Calculations on CuAuSn in I4/mmm (averaged over orientations, single crystal with fully diffuse surfaces) with r2SCAN + a Boltzmann size-effect model (remark: not checked against measurements; its bulk resistivity comes from a calculation that missed its lab check) yield a square-wire resistivity at 295 K (5 nm wide) of 34.7 μΩ cm, a square-wire resistivity at 295 K (10 nm wide) of 22.8 μΩ cm, a square-wire resistivity at 295 K (20 nm wide) of 16.8 μΩ cm and a square-wire resistivity at 295 K (50 nm wide) of 13.4 μΩ cm. With RPBE//r2SCAN+rVV10, we obtain for the etch step (*O)3Si(CH3) + HF(g) + HF(g) → (*O)2SiF(CH3) + *OH + HF(g) (HF breaking the Si-O back bond, with a second HF as the proton's relay) on amorphous SiO2 slab with 4.1 Si-bound CH3 groups per nm² of surface (Si center with bond distances of 1.62, 1.64 and 1.67 Å to O and 1.85 Å to C before reaction, 1.62 Å bond cleaved, 1.45 nm² simulation cell) (remark: not checked against measurements; a better way to the gas may need less; may include the release of crowding strain; one patch of a glass that a learned potential made; one site of one small amorphous model) a desorption energy of the gaseous product of 0.17 eV. Calculations on an O atom (bonded to 1 In and 2 Ga; 3.23 Å from the defect) at an O vacancy (charge 0; the missing O was bonded to 1 Ga and 2 Zn; nearest metals Ga at 1.5 Å, Zn at 1.7 Å, Zn at 1.9 Å, Ga at 2.7 Å and Ga at 2.7 Å) in amorphous InGaZnO4 cooled from the melt at 270 K/ps with DFT-r2SCAN (remark: such values missed their lab check; a learned potential made the glass; includes a lasting rearrangement of the glass) yield a quadrupole coupling C_Q of ¹⁷O of 3.28 MHz and a field-gradient asymmetry η of 0.66. Calculations on tetrakis(dimethylamido)hafnium adsorbed on a full inhibitor layer of ethanethiol (bound by EtSH → C2H5S* + ½ H2; 6.1 per nm²), less one molecule per cell, on pristine Cu(111) (1.48 nm² surface unit cell) with transition-state theory on optB88-vdW//r2SCAN+rVV10 (remark: not checked against measurements; with estimated vibrations) yield a Arrhenius activation energy of molecular desorption (250 °C) of 0.84 eV, a log10 of the rate constant of molecular desorption in s⁻¹ (150 °C) of 9.0, a log10 of the rate constant of molecular desorption in s⁻¹ (250 °C) of 11.0 and a log10 of the rate constant of molecular desorption in s⁻¹ (350 °C) of 12.3.